- W(110) (clean surface), (cyclopentadienyl)tris(dimethylamido)hafnium adsorbed on a full inhibitor layer of CF3COOH (bound by CF3COOH → C2OF3* + O* + ½ H2; 3.4 per nm²), 10 Pa gas pressure, 1.48 nm² cell: transition-state theory on r2SCAN+rVV10 (remark: not checked against measurements; the adsorbed precursor is ionized, so this holds only at about one per cell; with estimated vibrations) log10 of the equilibrium fractional coverage by the intact molecule, ignoring reactions (250 °C) -3.5